Calculated properties

According to r²SCAN+rVV10, the band of the Si-H stretch of SiH bonded to Ge and two Si (one mode per cell) beside the reacting site before the step Si2H6(g) → Si2H5* + H* (at two bonded surface atoms (bare Si and bare Ge)) on Si(110) slab with H atoms on the remaining surface sites (1.3 nm² per periodic cell) has an average length of the stretching bonds of 1.497 Å and an axial component of the bond's Cartesian interatomic force constant of 15.6 eV/Å².
At the rev-vdW-DF2 level, the band of the O-H stretch of OH bonded to two Al (the higher in wavenumber of 2 such; 2 modes per cell) at the reacting site before the step O-H* + HfBr4 → O-HfBr3* + HBr on hydroxylated α-Al2O3(0001), with 15.3 bridging OH per nm² (1.4 nm² cell) shows an average length of the stretching bonds of 0.968 Å.